Calculated properties

HCO adsorbate on Rh(111) precovered with acetylacetonate (acac) at an areal density of 1.3 nm⁻², 1.57 nm² cell, acac: acetylacetonate by optB88-vdW//rev-vdW-DF2 (remark: the same calculation in rev-vdW-DF2 missed its lab check on clean surfaces; an adsorbed state may be short-lived; the clean surface's cell may differ in width) => weakening of adsorption relative to the clean surface (positive if weaker) -0.04 eV
SiC (4H polytype, (0001) surface, each top Si singly H-terminated), etch step (*C)3Si• + IF5(g) → (*C)3SiF + IF4(g) (the dangling bond taking F from IF5), in-plane cell area of 0.98 nm² by r2SCAN+rVV10 (remark: on the hexagonally stacked one of this polytype's two terraces) => d(Si–F) of the new bond in the product 1.61 Å
Mg/W co-substituted wurtzite GaN with cation-site fractions of 12.5% Mg and 4.17% W, fully relaxed, one Ga40Mg6W2N48 SQS, lowest unconstrained polarization switching pathway found for 48 f.u. by r2SCAN (remark: not checked against measurements) => energy barrier to polarisation reversal, ΔEb 96.2 meV per formula unit
Si on Al's site near the interface of amorphous Al2O3 on amorphous SiO2, 4.9 Å into the amorphous Al2O3 from interface 2, at a site bonded to 5 O, Fermi level at the VBM of amorphous Al2O3, against Si and fcc Al by HSE06 (remark: one site in one model; includes a wider rearrangement of the stack; not converged with the cell's size; a hybrid's energy for a metal is a doubtful reference; not checked against measurements) => formation energy of the defect with charge q = -1 7.93 eV
low-cristobalite SiO2(101) (single-silanol coverage: 4.9 nm⁻²), band of the Si-O stretch of OH bonded to Si (mixed with the bend of OH bonded to Si; motion of the slab's own bonds; 8 modes per cell) at the reacting site after the step O-SiMe3* + AlCl3 → O-AlCl2* + SiMe3Cl (earlier: SiMe3(NMe2) binds at O-H and loses NMe2 as HNMe2), simulation cell of 1.6 nm² by r2SCAN+rVV10 (remark: such values missed their lab check in r2SCAN+rVV10; the product may have lower forms) => lower end of the band's harmonic frequency range 897 cm^-1, upper end of the band's harmonic frequency range 988 cm^-1
the transition state of the gas-phase reaction Hf(N(CH3)2)3Cp + HOSiH2OSiH2OH → Hf(OSiH2OSiH2OH)(N(CH3)2)2Cp + HN(CH3)2, singlet path; path: direct proton transfer from the second OH; second reactant: a molecular model of a pair of neighbouring silanols; surface modeled: silica by ωB97X-D3(BJ) => length of the developing hafnium–oxygen bond 4.05 Å, Mayer bond order (MBO) of the Hf–O bond being formed 0.03, length of the developing hydrogen–nitrogen bond 1.66 Å, Mayer bond order (MBO) of the H–N bond being formed 0.11, length of the developing hydrogen–oxygen bond 3.48 Å, Mayer bond order (MBO) of the H–O bond being formed 0.00
hydroxylated hexagonal La2O3(0001), with 10.0 OH per nm², Zn atom (in C2H5Zn; bonded to C, and to 3 O of the surface) of the adsorbed product of the step O-H* + ZnEt2 → O-ZnEt* + C2H6, coverage 0.83 per nm² by r2SCAN+rVV10 (remark: one of several forms of this termination; the surface is metastable, as it has a lower form; the product may have lower forms) => bonded Zn–C distance 1.97 Å, min. Zn-O bond length (to surface) 1.99 Å, d_max(Zn–O) to the surface 2.10 Å, z − z(top heavy atom of the adsorbate-free surface) 1.1 Å
Ge(111), with one F on each top Ge atom, etch step (*Ge)3GeF + NH3(g) → (*Ge)3Ge(NH2) + HF(g) (NH3 replacing F), 1.25 nm² cell by rev-vdW-DF2//r2SCAN+rVV10 (remark: not checked against measurements) => adsorption energy before reaction (negative if bound) -0.83 eV, ΔEr from isolated reactants to desorbed products 0.18 eV, energy change from the separated reactants to the products as adsorbed, desorption not included -0.29 eV, product desorption energy 0.47 eV